First-principles data

wurtzite GaN (P63mc), Sb on N's site, charge +2, spin 1, about C1 symmetry, nucleus: N with 4 Ga at 1.91 to 1.98 Å, 3.16 Å from the atom with the most spin by r2SCAN on HSE06 geometries (remark: the ground state is unsure; in a test radical the isotropic part was over 25% off the all-electron value) => ¹⁴N Fermi contact hyperfine constant 7.62 MHz, ¹⁴N anisotropic hyperfine constant b (A∥ = a + 2b) 2.84 MHz
amorphous InGaZnO4, Zn atom (bonded to 5 O; 3.81 Å from the defect) at an O vacancy holding one H (charge -1; as H on metal; the missing O was bonded to 1 In and 3 Ga; nearest metals Ga at 2.0 Å, Ga at 2.2 Å, Ga at 2.5 Å, In at 2.5 Å and In at 2.9 Å) by HSE06 on r2SCAN geometries (remark: such values missed their lab check; a learned potential made the glass; metals trap two of the electrons, and in HSE06 such forms are almost never as stable as charge +1) => ⁶⁷Zn quadrupole coupling C_Q (eQV_zz/h) 16.9 MHz
clean Co(0001), reaction Ru(tmm)(CO)3 → Ru(tmm)(CO)2* + CO* (Ru(tmm)(CO)3 = tricarbonyl(trimethylenemethane)ruthenium) at a full inhibitor layer of aniline (bound by aniline → C6H6N* + ½ H2; 2.0 per nm²), less one molecule per cell,, supercell area 1.47 nm², p_gas = 10 Pa by transition-state theory on r2SCAN+rVV10 (remark: not checked against measurements; from a constrained structure, not a true saddle; with estimated vibrations) => log10 of the site-normalised net rate (s⁻¹) at 150 °C, parallel reactions not considered 4.2, log10 of the site-normalised net rate (s⁻¹) at 250 °C, parallel reactions not considered 4.2, log10 of the site-normalised net rate (s⁻¹) at 350 °C, parallel reactions not considered 4.1
O interstitial near the amorphous HfO2/amorphous InGaZnO4 interface, 0.5 Å into the amorphous HfO2 from interface 1, bonded to 1 O + 1 Zn at charge +2, bonded to 1 Hf + 1 In + 1 Zn at charge -2 by HSE06 (remark: one site in one model; a broken-symmetry spin state; its depth differs with its charge) => integrated spin density in charge state +2 0.00 Bohr magnetons, shortest interatomic distance from the O atom to a bonded neighbor, O, charge state +2 1.285 angstrom, IAO charge of the O atom, charge state +2 -0.24 e, peak single-atom spin from Hirshfeld population analysis, on O, in the +2 charge state 0.75 Bohr magnetons
dissociation of SbOCl⁻ into SbO⁻ and Cl in the gas phase by ωB97M-V//ωB97X-D3(BJ) (remark: not checked against measurements) => reaction energy for dissociation at 0 K 3.85 eV
gas-phase ion-pair formation e⁻ + Se(SiMe3)Cl → SeCl⁻ + SiMe3⁺ + e⁻ by ωB97M-V//ωB97X-D3(BJ) (remark: not checked against measurements) => reaction threshold energy from thermochemistry at 0 K 7.07 eV
carbon (No. 227), coherent twin boundary with (111) as the twin plane, image separation of 35 Å by TASK on r2SCAN geometries (remark: not checked against measurements) => computed Eg without the fault 4.326 eV
surface reaction NH2(ads) + O(ads) → NH(ads) + OH(ads) on Si-terminated C49 TiSi2(021) (a < c < b setting) by harmonic transition-state theory on r2SCAN+rVV10//rev-vdW-DF2 (remark: the same calculation in rev-vdW-DF2 missed its lab check on barriers) => log₁₀(k1/s⁻¹), forward step, per site with θ = 1 for each adsorbed reactant, T = 200 °C 5.3, log₁₀(k1/s⁻¹), forward step, per site with θ = 1 for each adsorbed reactant, T = 300 °C 6.6, log₁₀(k1/s⁻¹), forward step, per site with θ = 1 for each adsorbed reactant, T = 400 °C 7.5, log10 of the reverse rate coefficient in s⁻¹ per surface site at 300 °C, for unit coverages of the reacting species 10.6
CH2C(CH)O* + O* -> CHC(CH)O* + OH* on Ru (10-15) by optB88-vdW//rev-vdW-DF2 (remark: the same calculation in rev-vdW-DF2 missed its lab check) => activation barrier with respect to the separately adsorbed reactants 1.69 eV
clean W(110), reaction C11H19O2* + H2O → Hthd + OH* at a full inhibitor layer of 2,2,6,6-tetramethyl-3,5-heptanedione (enol) (bound by Hthd → C11H19O2* + ½ H2; 1.3 per nm²), in-plane cell area 1.48 nm² by optB88-vdW//r2SCAN+rVV10 (remark: r2SCAN+rVV10 missed its lab check on layers' densities and losses) => ΔE_rxn (separated reactants → adsorbed products) -0.10 eV, reaction energy between isolated reactants and isolated products 2.39 eV, reaction energy from the separated reactants to the separated products, with the surface annealed 2.12 eV, desorption energy E_des of the gas-phase product 2.48 eV
the gas-phase dissociation Rh(allyl)(CO) → Rh(allyl) + CO by B2GP-PLYP-D3(BJ)//ωB97X-D3(BJ) (remark: not checked against measurements) => energy required to break the bond at T = 0 K 2.12 eV
amorphous SiO2 with 4.1 OH per nm², Cl atom (in ClHHfO; bonded to Hf; accepting an H bond from O) of the adsorbed product of the step (O)2HfCl2* + H2O → (O)2HfCl(OH)* + HCl (earlier: HfCl4 binds at O-H and loses Cl as HCl, then the grafted group loses Cl as HCl to another O-H), coverage 0.69 per nm² by r2SCAN+rVV10 (remark: one small patch, and a learned potential made the glass; the surface is metastable, as it has a lower form; the product may have lower forms) => Cl–Hf bond length 2.47 angstrom, H···A distance as acceptor A in O–H···A 2.12 angstrom, height h above the top non-H atom of the adsorbate-free slab 1.3 angstrom
solid-phase Cu4(C3H9O3P)4(O2CCF3)4 (with C3H9O3P given by the SMILES COP(OC)OC), type: molecular crystal, space group: P-1, Z (primitive): 2, model: ordered (actual crystal disordered) by r2SCAN+rVV10//rev-vdW-DF2 (remark: the same calculation in rev-vdW-DF2 missed its lab check on differences between like compounds; melting and decomposition are ignored; a very soft mode may overstate the entropy and pressure) => log₁₀(P_sat/Pa) at 25 °C -10.7, log₁₀(P_sat/Pa) at 125 °C -3.4, log₁₀(P_sat/Pa) at 175 °C -1.0, log₁₀(P_sat/Pa) at 225 °C 0.9, sublimation temperature at 1 Torr vapor pressure 537 K
aqueous conversion of [Cr(HPO4)(H2O)5]⁺ (octahedral, quartet, ligand bound by 1 phosphoryl O, protonated at phosphoryl O) to [Cr(H2PO4)(OH)(H2O)4]⁺ (octahedral, quartet, ligand bound by 1 phosphoryl O, protonated at phosphoryl O ×2), balanced by liquid water; ligand, in any protonation state: phosphate by ωB97M-V/SMD//B3LYP-D4 with 12 explicit outer waters and a learned potential's vibrations (remark: not checked against measurements; unsure by about 10 kJ/mol) => change in standard Gibbs free energy at 25 °C 38.0 kJ/mol
coincidence interface of Rh(111) with TiN(001), 16:11 coincidence cell, rotation angle 4.3°, TiN strained by 2.4% and -0.8% by PBEsol (remark: the same calculation in r2SCAN missed its lab check; an idealized interface) => interfacial adhesion energy 2.19 J/m2
H interstitial near the amorphous Al2O3/amorphous InGaZnO4 interface, depth of 6.5 Å in amorphous InGaZnO4 from interface 2, 1 O neighbor(s) in charge state +1, 2 Zn neighbor(s) in charge state -1, EF = E_VBM of a-InGaZnO4, referenced to molecular H2 by r2SCAN (remark: one site in one model; not checked against measurements) => defect formation energy in charge state +1 -2.16 eV, defect formation energy in charge state -1 3.11 eV